First-principles data

| formula | case | functional | remark | result |
|---|---|---|---|---|
| H2S adsorbed on the clean, buckled-dimer Si(100)-p(2×2) surface | intact molecule, surface coverage 0.85 nm^-2 | RPBE-D3//r²SCAN+rVV10 | the same calculation in r2SCAN+rVV10 missed its lab check; at best metastable, as a reacted form is lower in r2SCAN+rVV10 | E_ads (negative for stable adsorption) -0.86 eV |
| HI adsorbed on bare α-Al2O3(0001) | coverage 0.73 per nm², intact | r²SCAN+rVV10 | not checked against measurements; at best metastable, as a reacted form is lower in r2SCAN+rVV10 | E_ads (negative for stable adsorption) -0.56 eV |
| Hf(OiPr)4 adsorbed on hydroxylated monoclinic HfO2(-111), with 2.3 terminal OH and 2.3 bridging OH per nm² | intact molecule, surface coverage 0.57 nm^-2 | HSE06-D3//r²SCAN+rVV10 | not checked against measurements; counts from the monomer, though the vapour can be largely dimers | E_ads (negative for stable adsorption) -4.29 eV |
| H2S on alpha-cristobalite SiO2(101) bearing 4.9 surface Si-H bonds per nm² | intact molecule, surface coverage 0.61 nm^-2 | CCSD(T)-corrected RPA+rSE//r²SCAN+rVV10 | not checked against measurements | E_ads (negative for stable adsorption) -0.20 eV |
| adsorbed CH3 on Ru(0001) with preadsorbed O at 13.8 atoms/nm² | cell cross-section 1.02 nm^2 | rev-vdW-DF2 | this method missed its lab check on clean surfaces | adsorption energy (negative values indicate binding) -1.10 eV; shift in adsorption energy vs. the clean surface (positive if weaker) 1.39 eV |